Simulation summary

Within DFT (r2SCAN), InSc$_4$N$_2$S (P-6m2) is found to have a heat of formation of -1.75 eV per atom. CaNa$_2$Cl$_4$ (C2/m) was studied in DD-RSH-CAM, where its calculated lowest direct band-gap energy E$_{dir}$ equals 8.859 eV. Within DFT (r2SCAN), Al$_2$Ni$_2$VTa (P-4m2) is found to have a cell volume per atom of 15.0 Å³/atom. Cu2ZnSiS2Te2 (C2) (-1.5% biaxial strain in the (001) plane) was studied in hybrid DFT (HSE06), where its calculated band gap E$_g$ equals 1.79 eV.